Relaxed structures from a DFT study of these cases:
- the sublimation Hg2(S2CNEt2)4(s) → Hg2(S2CNEt2)4(g); molecular crystal
- the sublimation 1/2 Hg2(S2CNEt2)4(s) → HgC10H20N2S4(g); molecular crystal
- solid Hg2(S2CNEt2)4; molecular crystal
- gaseous Hg2(S2CNEt2)4
- gaseous HgC10H20N2S4, the monomer of Hg2(S2CNEt2)4

They can include metastable forms, forms that only their symmetry keeps from distorting, and reference structures, such as a clean host or a free molecule. Many lattices were held, and may come from another functional.

The crystal (HgC10H20N2S4), relaxed in rev-vdW-DF2 with the lattice free:
{"group": "P2_1/c", "cell": {"a": 9.392, "b": 10.902, "c": 16.777, "beta": 112.12}, "sites": [["C", "4e", 0.017, 0.668, 0.5786], ["C", "4e", 0.0435, 0.6015, 0.2078], ["C", "4e", 0.1485, 0.0064, 0.7496], ["C", "4e", 0.1533, 0.7437, 0.637], ["C", "4e", 0.1796, 0.7175, 0.788], ["C", "4e", 0.2856, 0.2131, 0.1639], ["C", "4e", 0.3461, 0.0053, 0.0399], ["C", "4e", 0.3563, 0.1908, 0.5507], ["C", "4e", 0.394, 0.2446, 0.2552], ["C", "4e", 0.4484, 0.1008, 0.1014], ["H", "4e", 0.0093, 0.5804, 0.6096], ["H", "4e", 0.019, 0.0848, 0.3615], ["H", "4e", 0.0293, 0.6482, 0.5171], ["H", "4e", 0.0426, 0.1152, 0.2632], ["H", "4e", 0.0811, 0.0918, 0.7363], ["H", "4e", 0.0914, 0.2184, 0.9356], ["H", "4e", 0.1674, 0.6727, 0.1037], ["H", "4e", 0.1879, 0.223, 0.6411], ["H", "4e", 0.2032, 0.5061, 0.3196], ["H", "4e", 0.2378, 0.1201, 0.1622], ["H", "4e", 0.2384, 0.016, 0.7227], ["H", "4e", 0.2433, 0.5137, 0.5545], ["H", "4e", 0.2611, 0.6911, 0.6562], ["H", "4e", 0.3079, 0.0376, 0.9729], ["H", "4e", 0.3291, 0.2462, 0.2979], ["H", "4e", 0.4096, 0.5813, 0.5454], ["H", "4e", 0.4474, 0.165, 0.7571], ["H", "4e", 0.4533, 0.6253, 0.4158], ["H", "4e", 0.486, 0.1756, 0.2808], ["H", "4e", 0.4933, 0.0656, 0.1679], ["Hg", "4e", 0.3052, 0.5705, 0.9528], ["N", "4e", 0.1307, 0.7164, 0.2152], ["N", "4e", 0.3634, 0.2141, 0.1024], ["S", "4e", 0.1371, 0.7352, 0.3749], ["S", "4e", 0.2645, 0.0575, 0.564], ["S", "4e", 0.2837, 0.5835, 0.7949], ["S", "4e", 0.4291, 0.2012, 0.4708]]}

A free molecule (20 C, 40 H, 2 Hg, 4 N and 8 S atoms), relaxed in rev-vdW-DF2:
74
pbc="F F F"
H 2.396 -5.781 -5.412
H 1.341 -4.843 -4.321
H 2.263 -6.245 -3.697
H 5.599 -3.254 -1.183
H 6.097 -4.397 -2.463
H 6.05 -4.928 -0.763
H -2.499 5.969 5.161
H -1.436 4.941 4.164
H -2.289 6.334 3.429
H -5.653 3.316 0.985
H -6.148 4.542 2.186
H -6.044 4.975 0.461
H -2.008 -4.742 -3.546
H -2.804 -3.566 -2.467
H -2.628 -5.273 -1.962
H 0.7 -6.024 1.552
H 1.151 -4.31 1.307
H 1.249 -5.461 -0.05
H 2.25 4.474 3.707
H 2.908 3.285 2.551
H 2.83 5.017 2.112
H -0.619 6.105 -1.201
H -1.156 4.409 -1.006
H -1.124 5.504 0.4
H 3.461 -3.594 -4.747
H 4.42 -4.977 -4.165
H 4.027 -5.79 -1.977
H 3.554 -4.627 -0.717
H -3.604 3.778 4.571
H -4.501 5.158 3.892
H -4.026 5.847 1.679
H -3.559 4.606 0.494
H -0.097 -4.955 -1.942
H -0.322 -3.254 -2.415
H -1.26 -5.733 -0.001
H -1.362 -4.621 1.381
H 0.289 4.88 2.199
H 0.406 3.154 2.612
H 1.395 5.639 0.228
H 1.359 4.566 -1.188
S 2.709 -2.258 -0.737
S 1.932 -1.896 -3.606
S -2.778 2.221 0.656
S -2.087 1.985 3.559
S -1.338 -1.211 -1.19
S 0.912 2.138 -1.523
S -1.052 -2.163 1.663
S 1.24 1.086 1.29
C 2.73 -2.798 -2.386
C -2.824 2.847 2.274
C -1.073 -2.471 -0.049
C 1.015 2.393 0.194
N 3.383 -3.943 -2.687
N -3.452 4.023 2.5
N -0.893 -3.74 -0.458
N 0.926 3.658 0.647
C 2.294 -5.389 -4.388
C 5.547 -4.301 -1.515
C -2.372 5.518 4.165
C -5.578 4.378 1.259
C -2.14 -4.442 -2.496
C 0.668 -5.182 0.844
C 2.311 4.203 2.641
C -0.603 5.232 -0.531
C 3.456 -4.454 -4.062
C 4.091 -4.733 -1.672
C -3.551 4.602 3.846
C -4.114 4.777 1.428
C -0.787 -4.096 -1.883
C -0.78 -4.865 0.481
C 0.909 3.975 2.084
C 0.839 4.817 -0.252
Hg 1.225 -0.324 -1.458
Hg -1.37 0.291 1.514

A free molecule (20 C, 40 H, 2 Hg, 4 N and 8 S atoms), relaxed in rev-vdW-DF2:
74
pbc="F F F"
H 5.493 -5.821 -0.135
H 5.435 -4.052 -0.36
H 6.068 -5.102 -1.66
H 1.962 -4.368 -4.643
H 2.446 -5.993 -4.066
H 3.105 -5.354 -5.593
H -3.105 5.354 5.593
H -1.962 4.368 4.643
H -2.446 5.993 4.066
H -5.435 4.052 0.36
H -6.068 5.102 1.66
H -5.493 5.821 0.135
H -0.36 -6.111 1.001
H 0.268 -4.445 1.157
H 0.754 -5.453 -0.228
H -1.111 -4.055 -4.496
H -2.128 -2.913 -3.58
H -2.243 -4.67 -3.265
H 0.36 6.111 -1.001
H -0.268 4.445 -1.157
H -0.754 5.453 0.228
H 1.111 4.055 4.496
H 2.128 2.913 3.58
H 2.243 4.67 3.265
H 3.153 -5.056 -0.63
H 3.754 -6.117 -1.924
H 4.825 -5.13 -3.781
H 4.287 -3.521 -4.326
H -4.287 3.521 4.326
H -4.825 5.13 3.781
H -3.754 6.117 1.924
H -3.153 5.056 0.63
H -1.63 -5.449 -1.064
H -2.123 -4.467 0.332
H 0.164 -4.623 -2.415
H 0.22 -2.873 -2.724
H 1.63 5.449 1.064
H 2.123 4.467 -0.332
H -0.164 4.623 2.415
H -0.22 2.873 2.724
S 2.701 -2.601 -0.439
S 2.77 -1.725 -3.308
S -2.701 2.601 0.439
S -2.77 1.725 3.308
S -0.937 -0.849 -1.61
S 1.707 2.099 -1.026
S -1.707 -2.099 1.026
S 0.937 0.849 1.61
C 3.078 -2.905 -2.114
C -3.078 2.905 2.114
C -1.179 -2.24 -0.625
C 1.179 2.24 0.625
N 3.61 -4.106 -2.437
N -3.61 4.106 2.437
N -0.981 -3.477 -1.116
N 0.981 3.477 1.116
C 5.31 -5.02 -0.866
C 2.797 -5.08 -4.573
C -2.797 5.08 4.573
C -5.31 5.02 0.866
C -0.081 -5.204 0.444
C -1.553 -3.847 -3.51
C 0.081 5.204 -0.444
C 1.553 3.847 3.51
C 3.897 -5.139 -1.435
C 3.965 -4.443 -3.822
C -3.965 4.443 3.822
C -3.897 5.139 1.435
C -1.284 -4.689 -0.343
C -0.448 -3.706 -2.468
C 1.284 4.689 0.343
C 0.448 3.706 2.468
Hg 1.72 -0.379 -1.07
Hg -1.72 0.379 1.07

A free molecule (10 C, 20 H, 1 Hg, 2 N and 4 S atoms), relaxed in rev-vdW-DF2:
37
pbc="F F F"
H -4.779 4.15 2.258
H -4.303 2.507 1.753
H -4.519 2.887 3.486
H -0.265 3.008 5.999
H 0.524 2.8 4.412
H -0.499 4.231 4.726
H 4.024 -1.184 -5.212
H 2.561 -0.415 -4.539
H 2.418 -1.864 -5.576
H 1.219 -4.894 -1.61
H 2.631 -5.19 -2.664
H 1.052 -5.911 -3.066
H -2.542 4.475 3.354
H -2.345 4.075 1.632
H -2.518 2.704 4.931
H -1.478 1.299 4.608
H 3.743 -1.763 -2.782
H 3.618 -3.22 -3.795
H 1.473 -3.908 -4.525
H 0.082 -3.624 -3.455
S -1.584 2.003 0.377
S -0.247 0.448 2.557
S -0.292 -2.208 -1.386
S 2.057 -0.357 -1.498
C -1.271 1.746 2.056
C 1.251 -1.782 -2.04
N -1.825 2.56 2.976
N 1.822 -2.568 -2.974
Hg -0.039 -0.055 0.022
C -4.161 3.28 2.522
C -0.387 3.153 4.915
C 3.024 -1.379 -4.796
C 1.544 -5.018 -2.653
C -2.691 3.685 2.6
C -1.602 2.374 4.416
C 3.136 -2.259 -3.553
C 1.169 -3.786 -3.473

A free molecule (10 C, 20 H, 1 Hg, 2 N and 4 S atoms), relaxed in rev-vdW-DF2:
37
pbc="F F F"
H 1.678 4.592 -4.67
H 0.95 4.248 -3.078
H 2.59 4.949 -3.182
H 6.153 1.784 -1.884
H 4.853 0.566 -1.789
H 5.2 1.391 -3.336
H -3.857 -5.356 1.164
H -3.539 -3.888 0.202
H -4.858 -3.902 1.408
H -2.273 -0.909 4.672
H -2.858 -2.542 5.102
H -3.896 -1.121 5.38
H 3.402 2.808 -4.28
H 1.763 2.131 -4.158
H 4.45 3.585 -2.299
H 4.108 2.737 -0.774
H -1.837 -4.136 2.03
H -3.13 -4.158 3.25
H -4.65 -2.338 3.314
H -4.045 -0.718 2.902
S 0.322 1.334 -2.229
S 2.35 1.053 -0.046
S -1.937 0.147 1.788
S -0.878 -2.341 0.506
C 1.907 1.635 -1.61
C -1.953 -1.574 1.615
N 2.797 2.325 -2.35
N -2.808 -2.312 2.351
Hg -0.071 0.095 0.009
C 1.889 4.24 -3.649
C 5.147 1.522 -2.245
C -3.838 -4.256 1.193
C -3.156 -1.563 4.696
C 2.472 2.83 -3.691
C 4.153 2.617 -1.865
C -2.851 -3.777 2.255
C -3.751 -1.701 3.297
